First-principles data

When one C atom captured by the Ti monovacancy in titanium silicide (TiSi2) [Fddd, #70] (nearest neighbors of C: 4 Si) is calculated with r2SCAN, the nearest C–Si separation is 1.89 Å, the C distance to the closest unrelaxed Si site (occupied sites only) is 1.57 Å and the distance from C to the nearest Ti vacancy is 2.7 Å.

We ran r2SCAN on C migration by the interstitial mechanism in Ni2Si [Pnma] (at the highest saddle for diffusion along [010], C next to 3 Si and 4 Ni) and found that its nearest C–Si separation is 1.81 Å, its nearest C–Ni separation is 1.86 Å, its distance from C to the nearest ideal Si lattice site is 1.34 Å and its jump length of C is 1.85 Å.

When interstitial C at the Σ9 (221)[1-10] symmetric tilt grain boundary in fluorite CoSi2 (solute concentration per unit boundary area: 0.79 nm⁻²) is calculated with r2SCAN, the shortest C-Si contact is 1.83 Å, the shortest C-Co contact is 1.89 Å, the Bader charge on the carbon solute is -2.36 e and the solute-induced expansion normal to the boundary (relative to the clean boundary) is 0.04 Å.